Simulation summary

Compound, Space group, System, Functional, Remark, Result
Ga3AlN3P, "Cm, #8", -, PBEsol, -, lowest ω_opt(Γ) (< 0 if imaginary) 89.92 cm⁻¹
3R-NbS2, R3m, "sheet, 1 layer", rev-vdW-DF2, -, formation energy -1.13 eV atom⁻¹
HfTi2N3, I4/mmm, "(110) surface, 4.3 Å film", PBE, -, electronic DOS in a window of about ±0.2 eV centered on the Fermi energy 0.476 states/eV per atom
Al2NP, "R3m, #160", "neutral vacancy on the Al sublattice (V_{Al}) (3-fold site), vs. pure elements, 28 atoms/cell", r2SCAN, doubtful: it includes the strain energy of another functional's geometry, E_form 3.43 eV
SnSiO4, P-421m, "neutral Si vacancy, 24-atom cell", r2SCAN, -, average displacement of first-nearest-neighbor atoms away from the defect site 0.123 Å; maximum host-atom displacement 0.180 Å
GeSb2Se4, R-3m, -, PBEsol, -, cell parameter a 3.868 Å; lattice constant c 38.02 Å
InGa3Al2As6, P3m1, "neutral In-on-Al antisite (site 1 of 2), 36-atom cell, from the pure elements", PBE, doubtful, E_form 0.52 eV
V6As5P, "P-62m, #189", -, WC, -, electronic DOS in a window of about ±0.4 eV centered on the Fermi energy 0.715 states/eV per atom